amorphous InGaZnO₄, O atom (bonded to 1 In and 3 Ga; 3.15 Å from the defect) at an O vacancy (charge 0; the missing O was bonded to 2 Ga and 1 Zn; nearest metals Ga at 1.6 Å, Zn at 1.6 Å, Ga at 1.7 Å, Zn at 3.1 Å and In at 3.3 Å) by HSE06 on r2SCAN geometries (remark: such values missed their lab check; a learned potential made the glass) → NQCC C_Q for ¹⁷O 3.02 MHz